{"formula": "distorted trirutile Ta2CrO6", "xc": "r2SCAN+U", "valence-band separation E_v1 − E_v2 within the VBM spin channel [eV]": 1.60}
{"formula": "SbPoBr", "sg": "P3m1", "xc": "r2SCAN+rVV10", "DOS effective mass m_d* of the conduction band [m_0]": 0.11, "CB effective density of states at 300 K [cm^-3]": 9.7e+17, "energy distance from the lowest conduction band to the next [eV]": 0.91, "effective mass of holes [m_0]": 0.24, "density-of-states mass m_d* for holes [m_0]": 0.23, "N_v at 300 K [cm^-3]": 2.8e+18}